Calculated properties

crystal	space group	system	method	remark	formation energy [eV]
Cd3HgZn3S7	#160	neutral Zn vacancy (site 1 of 3), 42-atom host supercell, chemical potentials taken from the elemental phases	SevenNet-0 (machine-learned potential)	-	3.58
AuCu7	Fm-3m	neutral Au-on-Cu antisite (next to 12 Cu), 32-atom cell, Cu-rich	PBEsol	-	-0.41
CuIn5Se8	#5	neutral Se vacancy (site 3 of 4), 28-atom host supercell, chemical potentials taken from the elemental phases	WC	doubtful: it includes the strain energy of another functional's geometry	1.49
Hf3S3Se2Te	#156	neutral Se-on-Te antisite, 36-atom host supercell, chemical potentials taken from the elemental phases	SevenNet-0 (machine-learned potential)	doubtful: it includes the strain energy of another functional's geometry	-0.87
Y3ZnGa3Ge2	#157	neutral O interstitial defect, 27-atom host supercell, chemical potentials taken from the elemental phases	HSE06	doubtful: it includes the strain energy of another functional's geometry	-2.87
La2RuPt3As4	#115	neutral La-on-Pt antisite (4-fold site), 30-atom host supercell, chemical potentials taken from the elemental phases	MACE-MPA-0 (machine-learned potential)	-	1.50
Sc6RuBi2	#189	neutral H interstitial defect, 27-atom host supercell, chemical potentials taken from the elemental phases	r2SCAN	-	-0.87
Hf5S6Se2Te2	Cm	neutral Hf interstitial, 30-atom cell, from the pure elements	MS0	doubtful: it includes the strain energy of another functional's geometry	-0.44
ordered In0.4Ga0.6P0.6Sb0.4	#8	neutral P vacancy (next to 4 Ga), 30-atom host supercell, chemical potentials taken from the elemental phases	MACE-MPA-0 (machine-learned potential)	-	1.62
MgSnIn4S8	R3m	neutral S vacancy (next to 4 In), 28-atom cell, from the pure elements	r2SCAN	-	2.18
Ca2NiZn7	#115	neutral Ca vacancy, 30-atom host supercell, chemical potentials taken from the elemental phases	r2SCAN+rVV10	-	3.25
YScN2	#12	neutral Y vacancy (site 1 of 2), 32-atom host supercell, chemical potentials taken from the elemental phases	r2SCAN+D3(BJ)-ATM	doubtful: it includes the strain energy of another functional's geometry	9.66
Mg6Ag2Ga	#164	neutral Mg vacancy (next to 4 Ag and 10 Mg), 36-atom host supercell, chemical potentials taken from the elemental phases	PET-MAD-S 1.6 (machine-learned potential)	-	0.20
ordered In0.125Ga0.875Se0.5S0.5	#6	neutral Ga interstitial, 32-atom host supercell, chemical potentials taken from the elemental phases	r2SCAN+D3(BJ)-ATM	-	2.16
BiSb5Se3Te6	P3m1	neutral Bi-on-Se antisite (next to 6 Sb), 45-atom cell, from the pure elements	MS-B86bl	doubtful: it includes the strain energy of another functional's geometry	1.44
SrHfV2O8	#2	neutral vanadium vacancy, 36-atom host supercell, chemical potentials taken from the elemental phases	PBEsol	-	11.37